Formula & System & Theory & Remark & Result \\
\hline
amorphous 1:4:1 indium-gallium-zinc oxide & Ga atom (bonded to 5 O; 3.85 Å from the defect) at an O vacancy holding one H (charge +1; as H on metal; the missing O was bonded to 2 Ga; nearest metals Ga at 1.8 Å, Ga at 2.4 Å, Zn at 2.7 Å, Ga at 2.9 Å and Zn at 3.0 Å) & r2SCAN meta-GGA & not checked against measurements; a learned potential made the glass; without the cell's charged background, about 0.2 eV higher per unit of positive charge; with the core hole its sign may differ & ΔE$_B$(Ga 1s, initial state) with respect to the pristine-film Ga average 0.08 eV; initial-state Ga 1s core-level binding energy shift relative to the same atom in the defect-free structure 0.11 eV \\
wurtzite aluminum nitride & complex of a Ga atom occupying an Al lattice site and a S atom occupying a N lattice site (Ga$_\text{Al}$–S$_\text{N}$), in its lowest form at each charge & r2SCAN meta-GGA & not checked against measurements & lowest principal value of the elastic dipole tensor for q = +1, E$_F$ = E$_{VBM}$ (positive = expansive) 14.6 eV; intermediate principal double-force moment of the defect (elastic dipole, positive = expansive), charge +1, Fermi level at the top of the valence band 15.3 eV; elastic dipole tensor, max. principal value (q = +1, E$_F$ at VBM, > 0 for expansion) 23.9 eV \\